First-principles data

[DFT-HSE06] YbCuIn₂ in Cmcm (remark: doubtful): density of states within about 0.2 eV of the Fermi energy = 0.256 states/eV per atom
[HISS] NiAg in Pmma (remark: doubtful: the cell isn't fully relaxed): volume per atom = 15.3 A^3/atom
[DFT-PBEsol] Mg₂Co₂Ge in P4/mbm: volume per atom = 14.5 A^3/atom
[EV93] C₁₈H₈B₂N₄O₄ in P-1 (remark: doubtful): hole effective mass (harmonic mean over directions) = 1.240 m_e
[r2SCAN+SOC] Zr₈W in I4/mmm, +1% biaxial strain in the (001) plane: density of states within about 0.2 eV of the Fermi energy = 1.503 states/eV per atom
[DFT-PBEsol] MgAg₂GeSe₄ in I-42m: volume per atom = 25.3 A^3/atom
[LAK] ordered K₂.₅Li₀.₅Sb₀.₅As₀.₅ in R3m (remark: doubtful): hole effective mass (harmonic mean over directions) = 1.438 m_e
[DFT-PBEsol] Ga₅AlSb₃As₃ in P3m1: GH = 32.70 GPa, VRH-averaged elastic modulus E = 82.60 GPa, C11 = 105.1 GPa, C12 = 37.54 GPa, C13 = 29.89 GPa, C33 = 118.3 GPa
[LAK] ZnCu2Al3 in P4/mmm: density of states within about 0.2 eV of the Fermi energy = 0.257 states/eV per atom
[BLYP] BaSrZr₃O₈ in Cm: calculated direct gap Eg,dir = 4.257 eV
[PET-OMat-S (machine-learned potential)] CoPd₄In₃ in P2/m, +1.6% biaxial strain in the (001) plane: strain energy = 2.398 meV per atom, avg. in-plane stress (+ = tension) = 1.519 GPa
[SevenNet-0 (machine-learned potential)] BaCaSnO4 in Cmc21 (remark: without LO-TO splitting): top zone-centre optical mode = 673 cm^-1
[HISS] Nb3VAu2 in P-1: calculated bandgap energy = 0.00 eV
[DFT-HSE06] LaRuRhPt₃ in Imma: density of states within about 0.4 eV of the Fermi energy = 0.540 states/eV per atom
[DFT-r2SCAN] Cu₈Si in I4/mmm (remark: doubtful: the k-mesh, or the interpolation on it, may be too coarse): density of states within about 0.2 eV of the Fermi energy = 0.252 states/eV per atom
[DFT-PBEsol] Ti₃Cr₂C₂N₃ in I4mm, at 8 GPa: density of states within about 0.2 eV of the Fermi energy = 0.469 states/eV per atom, electron spin polarization in an energy window around EF = 1.32 %, highest spin moment of any atom = 2.224 μB
[DFT-PBEsol] Sr₂MgSe₃ in P-3m1, on the lattice of Sr2MgS3: C13 = 67.53 GPa, C33 = 119.2 GPa, C44 = 58.50 GPa, Hill-averaged Poisson ratio = 0.302, polycrystalline longitudinal sound velocity = 5.092 km/s, vt (polycrystal) = 2.713 km/s
[PET-OMAD-S (machine-learned potential)] In₂B₄P₃Sb₃ in P3m1: C44 = 1.86 GPa, Hill-averaged Poisson ratio = 0.405
[DFT (LDA)] Mg3CdF8 in Cmmm, +3% biaxial strain in the (100) plane, other dimensions held: strain energy = 15.81 meV per atom, avg. in-plane stress (+ = tension) = 6.683 GPa
[MACE-MPA-0+D3(BJ) (machine-learned potential)] InAl₂As₃ in Cm, Cm order: K0 = 76 GPa
[DFT-r2SCAN] CuHg₂GaTe₄ in I-4: volume per atom = 31.1 A^3/atom
[SevenNet-0 (machine-learned potential)] NbMo₂CrN₄ in P3m1, P3m1 order with 14% unlike pairs: ΔEf = -0.56 eV/atom
[DFT-PBEsol] SrCuPb in P6₃/mmc: K0 = 37 GPa
[PET-MAD-S 1.6 (machine-learned potential)] Fr2ZnCdAs2 in P-6m2: ΔEf = -0.48 eV/atom